Simulation summary

At the r2SCAN level, the recoil ejection of F from the surface of monoclinic HfO2(-111), initially bare, with 0.8 HF per nm² added (primary knock-on atom F, 0.81 Å deeper than the outermost atom, 2 F–Hf bonds to the slab, directed along the normal toward vacuum, 1.31 nm² cell, 0 K) shows a mean length of its F-Hf bonds to the surface (before the kick) of 2.15 Å, a Bader charge of the kicked F (before the kick) of -0.76 e and a mean Bader charge of the Hf bonded to it (before the kick) of 2.67 e.